First-principles data

With r²SCAN, we obtain for TlCu₂TaS₄ (space group Ama2, no. 40) a magnetic moment per atom of 0.00 Bohr magnetons per atom.
Calculations on TaNi3 (space group Pmma) with r²SCAN yield a magnetic moment per atom of 0.00 Bohr magnetons per atom.